DFT results

Calculations on SnC (P$\bar{6}$m2) with TM yield a density of states within about 0.2 eV of the Fermi energy of 0.468 states/eV per atom and a Fermi-surface average of v$_F$ of 7.921 10⁵ m/s.

With DFT (PBEsol), we obtain for Mn$_3$NbAg$_8$ (P3m1) (at 10 GPa) a density of states within about 0.4 eV of the Fermi energy of 0.756 states/eV per atom, a spin polarisation of the electronic states near the Fermi level of -43.94 % and a max. atomic spin moment m$_s$ of 3.913 Bohr magnetons.

Calculations on ordered Mg$_{0.5}$Zn$_{1.5}$CuO$_3$ (P31m) with DFT (PBEsol) yield a transverse elastic wave velocity in the polycrystal of 2.287 km s⁻¹ and a Debye temperature (elastic) of 340.3 K.

Calculations on Sn$_4$CGe$_3$ (P3m1) (+1.8% shear strain between [0001] and [1-100]) with r2SCAN meta-GGA yield a strain energy of 0.682 meV/atom and a shear component of the stress tensor of 0.511 GPa.

Calculations on CuZrF6 (P-3) with AM05 (remark: doubtful: it includes the strain energy of another functional's geometry) yield a ΔE relative to the R$\bar{3}$ configuration of 51.16 meV/atom.

Calculations on PbSnMgSe$_3$ (Imm2) with GW (G₀W₀@r²SCAN) yield a calculated energy gap of 0.77 eV.

With DFT-LDA, we obtain for HgGaBr$_4$ (P$\bar{1}$) (remark: doubtful: it includes the strain energy of another functional's geometry) an enthalpy of formation of -0.94 eV/atom.

Calculations on MoCl6 (P-31m) with RS-DDH yield a calculated energy gap of 2.34 eV.